Calculated properties

| Formula | Case | Method | Remark | Ionization potential [eV] |
|---|---|---|---|---|
| PtOF2 | Se substituting for F (2-fold site) in a sheet, 1 in 16 | r²SCAN+D3(BJ)-ATM | doubtful | 7.7 |